When an F atom (bonded to Xe) of intact adsorbed XeF2 on (-111)-oriented monoclinic ZrO2 after surface hydroxylation (4.5 × 10¹⁴ OH/cm² in bridging sites) (adsorbed at an areal density of 0.75/nm²) is calculated with r2SCAN on r2SCAN+rVV10 geometries (remark: at best metastable, as a reacted form is lower), the Bader charge on F in the ground state is -0.57 e.

When a surface F atom (bonded to Hf; 0.5 Å below the adsorbate-free surface's top heavy atom) beside intact adsorbed WF6 on F-terminated m-HfO2(-111) (18.3 F nm⁻²) (adsorbed at an areal density of 0.76/nm²) is calculated with r2SCAN on r2SCAN+rVV10 geometries (remark: the surface is metastable, as it has a lower form; a bond of the surface opens), the Bader charge on F in the ground state is -0.68 e and the Bader charge of F with the core hole (hole charge included) is 0.04 e.

When an F atom (in F5W; bonded to W; F-W 1.88 Å) of the adsorbed product of the step WF6 → WF5* + F* on bare Al(111) slab (adsorbed at an areal density of 0.91/nm²) is calculated with r2SCAN on r2SCAN+rVV10 geometries (remark: the product may have lower forms), the Bader charge on F in the ground state is -0.63 e, the Bader charge of F with the core hole (hole charge included) is 0.00 e and the change in adsorbate Bader electron population from the ground state to the core-hole state (overestimates electron transfer) is 0.82.